With PBE0-D3(BJ)//ωB97X-D3(BJ), we obtain for the reactant complex of the gas-phase reaction Si(CH3)3(NHSi(CH3)3) + Si(NH2)(OSiH3)3 → Si(CH3)3(NH2) + Si(CH3)3(NHSi(OSiH3)3) (singlet; second reactant: a molecular model of an amino group on oxide; surface modeled: silicon oxynitride) (remark: not checked against measurements) a ΔH(298 K) relative to separated reactants of -35.9 kJ/mol.

With PBE0-D3(BJ)//ωB97X-D3(BJ), we obtain for the reactant complex of the gas-phase addition W((CH3)3CN)2(N(CH3)2)2 + N2H4 → W((CH3)3CNH)((CH3)3CN)(N(CH3)2)2(NH2NH) (spin singlet) (remark: not checked against measurements) a ΔH(298 K) relative to separated reactants of -23.6 kJ/mol.

With ωB97M-V//ωB97X-D3(BJ), we obtain for the product complex of the gas-phase ligand exchange WH(O)F3 + SiH4 → WH2(O)F2 + SiH3F (singlet) (remark: not checked against measurements) a ΔH(298 K) relative to separated reactants of -37.0 kJ/mol.

Calculations on the reactant complex of the gas-phase protolysis WOF4 + CH3C(O)OH → WO(CH3C(O)O)F3 + HF (spin singlet) with ωB97M-V//ωB97X-D3(BJ) (remark: not checked against measurements) yield a ΔH(298 K) relative to separated reactants of -97.6 kJ/mol.